First-principles data

DFT-LDA predicts that a sheet of CrAsBr (space group P3m1) (4 layers) has a total magnetic moment per atom of 0.68 μ_B/atom.
r2SCAN+rVV10 predicts that a full-Heusler MnCo2Sb(110) slab (8.4 Å film) has a total magnetic moment per atom of 1.47 μ_B/atom.
PW91 predicts that a CsCl-type YCu(110) slab (7.3 Å film) has an electronic density of states near the Fermi level (within about 0.2 eV) of 0.841 states/eV per atom.
AM05 gives a neutral Sn vacancy defect in ordered Sn0.5Ge0.5O2 (space group Pmn2_1) (24-atom cell) a total magnetic moment per cell of 4 Bohr magnetons and a largest on-site spin moment of 0.575 Bohr magnetons.
GGA-PBE predicts that the (010) surface of RuCo5Ni (space group Cm) (3.8 Å film) has a work function Φ of 4.40 eV.
GGA-PBE predicts that a monoclinic GaAlO3(001) slab (5.6 Å film) (remark: doubtful: it includes the strain energy of another functional's geometry) has a γ_surf of 0.92 J/m².
HSE06@PBE gives a phenacite-type Ge3N4(0001) slab (4.7 Å film) a calculated minimum vertical band gap of 1.279 eV.
PET-OMat-S (machine-learned potential) gives a neutral N vacancy defect (site 8 of 8) in GeSi2N4 (space group Pm) (28-atom cell, from the pure elements) a ΔEf of 3.88 eV.